{"formula": "titanium digermanide", "sg": "#63", "xc": "PET-MAD-S 1.6 (machine-learned potential)", "energy relative to the Fddd structure [meV/atom]": -3.16}
{"formula": "silicon dioxide", "sg": "#141", "xc": "BKS (force field)", "energy relative to the Fddd structure [meV/atom]": -118.8}
{"formula": "TaSi2", "sg": "P6/mmm", "xc": "SCAN", "remark": "doubtful: it includes the strain energy of another functional's geometry", "energy relative to the Fddd structure [meV/atom]": 484.5}